Simulation summary

MgFeO3 in R-3, +2% biaxial strain in the (0001) plane by PBE -> spin polarisation near the Fermi level -100 %, largest spin moment on one atom 1.625 μB, energy relative to the unstrained cell 8.338 meV/atom, mean in-plane stress, positive in tension 6.725 GPa